Ti₂Ir₃Sn₂ (space group R3m) by r2SCAN meta-GGA -> electronic density of states near the Fermi level (within about 0.2 eV) 1.040 states/eV per atom
In₃Ga₂Al₂P₇ (space group R3m), neutral missing Ga atom (VGa) (site 1 of 2), 42 atoms/cell by vdW-DF2 (remark: doubtful: the moment doesn't fit the electron count, so bands are partly filled on this k-mesh) -> total spin moment m_s of the cell 0.554 μB, maximum atom-resolved spin moment 0.058 μB
Hf₂Te (1 0 0) surface (space group C2/m), 22.6 Å thin film by HSE06 hybrid DFT (remark: doubtful: it includes the strain energy of another functional's geometry) -> surface energy σ 0.88 J m-2
K2TlVSe4 (space group I-42m), (001) surface, 11.4 Å film by HSE06 hybrid DFT -> calculated smallest direct gap 1.879 eV
HfZrFe₄ (space group F-43m) by r2SCAN meta-GGA -> electronic density of states near the Fermi level (within about 0.4 eV) 0.527 states/eV per atom, DOS spin polarization near E_F 0.68 %, maximum atom-resolved spin moment 2.408 μB
MoBiF₆ (space group R-3), neutral missing Bi atom (VBi), 32 atoms/cell by DFT (PBEsol) -> calculated largest energy gap near the Fermi level 0.550 eV, calculated highest occupied to lowest unoccupied eigenvalue gap 0.000 eV
BaLaCuSe₃ (space group Pnma), Sr atom occupying a La lattice site (SrLa), substitution level 1/8 by r2SCAN meta-GGA -> calculated largest energy gap near the Fermi level 1.484 eV, calculated highest occupied to lowest unoccupied eigenvalue gap 0.000 eV
Sr₅Si₂As (space group I4/mcm), neutral missing Sr atom (VSr) (8-fold site), 32 atoms/cell by r2SCAN meta-GGA -> average outward breathing displacement of the defect's nearest neighbours -0.151 angstrom, largest host-atom relaxation distance 0.864 angstrom
Mg₃ScZn₈ (space group P3m1), neutral Sc-on-Zn antisite defect (ScZn) (site 4 of 4), 36-atom supercell, elemental reference states by r2SCAN meta-GGA -> defect formation enthalpy ΔH_f 0.62 eV
La₄HfTi₂O₁₂ (space group R-3) by r2SCAN meta-GGA -> cell volume per atom 12.8 Å³ per atom
YPdAl (0 0 1) surface (space group Pnma), 3.8 Å thin film by r2SCAN meta-GGA -> electronic density of states near the Fermi level (within about 0.2 eV) 0.771 states/eV per atom
ScRu₄Sn₃ (1 0 0) surface (space group I4/mmm), 9.0 Å thin film by r2SCAN meta-GGA -> mean nearest-neighbor separation 2.682 angstrom, z_max − z_min of the slab's atomic positions 7.170 angstrom, shortest interatomic distance 2.605 angstrom
Pd₂AuAl (space group P4/mmm), Cu atom occupying a Pd lattice site (CuPd), substitution level 1/16 by r2SCAN meta-GGA -> unit-cell parameter a 2.927 angstrom, lattice parameter c 7.029 angstrom, doped-site bond distance d_avg, averaged over the 13 nearest neighbours 2.798 angstrom, relative change in volume per atom -0.412 %
Ir₅Co (space group Pm) by DFT (PBEsol) -> electronic density of states near the Fermi level (within about 0.4 eV) 1.263 states/eV per atom, DOS spin polarization near E_F 0.02 %, maximum atom-resolved spin moment 1.457 μB
OsTlO₃ (11-20) surface (space group R-3), 5.4 Å thin film by r2SCAN meta-GGA -> IP 3.47 eV
Ag₅Cu₂ (1 0 0) surface (space group C2/m), 14.2 Å thin film by N12 -> electronic density of states near the Fermi level (within about 0.2 eV) 0.291 states/eV per atom